{"compound": "methylated a-SiO2 (SiOCH model) with 2.8 Si-CH3 and 1.4 OH per nm²", "system": "reaction Ru(tmm)(CO)3 → Ru(tmm)(CO)2* + CO (Ru(tmm)(CO)3 = tricarbonyl(trimethylenemethane)ruthenium) at a full inhibitor layer of tris(dimethylamino)(methyl)silane (bound by SiMe(NMe2)3 + H* → SiC5H15N2* + C2H7N; 0.7 per nm²), 1.45 nm² cell, gas at 10 Pa", "method": "transition-state theory on ωB97M-V//r2SCAN+rVV10", "remark": "not checked against measurements; one patch of a glass that a learned potential made; the slab may have a lower form; with estimated vibrations", "Arrhenius activation energy of the reaction from the adsorbed state (250 °C) [eV]": 1.72, "log10 of the rate constant of the reaction from the adsorbed state in s⁻¹ (250 °C)": -3.5, "log10 of the reverse rate constant in s⁻¹ (250 °C)": 9.7, "Arrhenius activation energy of desorption of the gaseous product (250 °C) [eV]": 0.21, "log10 of the rate constant of desorption of the gaseous product in s⁻¹ (250 °C)": 11.9, "log10 of the reaction probability per collision (250 °C)": -16.4}
{"compound": "amorphous InGaZnO4 of low density (5.53 g/cm³)", "system": "Ga atom (bonded to 4 O; 3.77 Å from the defect) at an O vacancy (charge +2; the missing O was bonded to 1 In, 1 Ga and 2 Zn; nearest metals Ga at 2.4 Å, In at 2.5 Å, Zn at 2.5 Å, Zn at 2.8 Å and Ga at 3.2 Å)", "method": "DFT (r2SCAN)", "remark": "not checked against measurements; a learned potential made the glass; without the cell's charged background, about 0.2 eV higher per unit of positive charge; with the core hole its sign may differ", "initial-state Ga 1s binding-energy shift (relative to its element's mean in the defect-free film) [eV]": 0.04, "initial-state Ga 1s binding-energy shift (relative to the same atom without the defect) [eV]": 0.23}
{"compound": "m-HfO2", "system": "point defect S_O, on the O site with 3 Hf neighbours at a mean 2.08 Å, net spin 0 μB at charge +2 and 1 μB at charge +1", "method": "DFT (r2SCAN)", "remark": "it has rearranged away from the named sites; one charge is never the lowest (negative U); such energies were too low in their lab check", "vertical emission energy if radiative (electron capture at charge +2) [eV]": 0.77}
{"compound": "conversion of the ring species cyclo[CH(O)CHCHCHCH]* to cyclo[CCH(O)CHCHCH]* with release of H* onto Ru(10-15)", "method": "harmonic transition-state theory on RPBE//rev-vdW-DF2", "log10 of the forward rate constant in s⁻¹ (200 °C)": 2.9, "log10 of the forward rate constant in s⁻¹ (300 °C)": 4.6, "log10 of the forward rate constant in s⁻¹ (400 °C)": 5.9, "log10 of the backward rate constant in s⁻¹ (300 °C, per site at unit coverages)": 7.1}